DFT results

| crystal | space group | functional | remark | highest zone-center phonon frequency [cm-1] |
|---|---|---|---|---|
| CsInTe2 | Ama2 | PBEsol | without LO-TO splitting | 196 |
| tetragonal PtRh₄ | I4/m | HSE06 | without LO-TO splitting | 213 |
| orthorhombic BaCu₂SiTe₄ | I222 | PET-OMat-S (machine-learned potential) | without LO-TO splitting | 340 |
| trigonal ZrTi₃Bi₂P₂ | P3m1 | PBEsol | without LO-TO splitting | 412 |
| rhombohedral Mg₄Au₃Ge | R-3m | PET-MAD-S 1.6 (machine-learned potential) | without LO-TO splitting | 245 |
| CsLiOsO4 | I-4 | PBEsol | without LO-TO splitting | 884 |
| cubic Mg₂Y₆N | Fm-3m | PBEsol | without LO-TO splitting | 343 |
| trigonal V₅S₆ | P-31c | PET-OMat-S (machine-learned potential) | without LO-TO splitting | 379 |
| Co2Au2InSb | P-6m2 | SevenNet-l3i5 (machine-learned potential) | without LO-TO splitting | 183 |
| monoclinic PbCd₂SeTe₂ | Cm | PET-OMAD-S (machine-learned potential) | without LO-TO splitting | 182 |
| rhombohedral MnFeF₆ | R-3 | MACE-MPA-0 (machine-learned potential) | not the ground state; without LO-TO splitting | 572 |
| tetragonal Nb₅W₄Ta | P4/mmm | PBEsol | without LO-TO splitting | 261 |
| CdV2O4 | Cmcm | PBEsol | not the ground state; without LO-TO splitting | 643 |
| tetragonal BaZnGa₂Ge | I-4m2 | PET-MAD-S 1.6 (machine-learned potential) | without LO-TO splitting | 194 |
| triclinic GeSeTe | P1 | rev-vdW-DF2 | without LO-TO splitting | 261 |
| rhombohedral Al₂SeS | R3m | PBEsol+D3 | without LO-TO splitting | 489 |
| trigonal SrGaSiH | P3m1 | PBE0 | without LO-TO splitting | 1157 |
| hexagonal PtAg₁₅ | P-6m2 | GFN1-xTB (tight binding) | without LO-TO splitting | 165 |
| hexagonal Fe₃InSn₂ | P6/mmm | MACE-MPA-0 (machine-learned potential) | not the ground state; without LO-TO splitting | 178 |
| rhombohedral CoSc₂O | R-3m | HSE06 | without LO-TO splitting | 394 |
| tetragonal Al₄RuCo₄Ni | P4/mmm | PET-OMat-S (machine-learned potential) | without LO-TO splitting | 373 |
| cubic V₆SnSb | Pm-3 | PBEsol | without LO-TO splitting | 273 |
| tetragonal NaIn₃P₂Te₂ | P-4m2 | N12 | without LO-TO splitting | 311 |
| tetragonal Ag₉Cu | P4/m | PET-OMAD-S (machine-learned potential) | without LO-TO splitting | 180 |